Calculated properties

[HSE06 on r²SCAN geometries] amorphous InGaZnO4 of low density (5.53 g/cm³), In atom (bonded to 6 O at 2.08 to 2.39 Å), defect-free, quenched sample 6 (remark: such values missed their lab check, which had only other elements; a learned potential made the glass): ¹¹⁵In nuclear quadrupole coupling constant (C_Q) = 225 MHz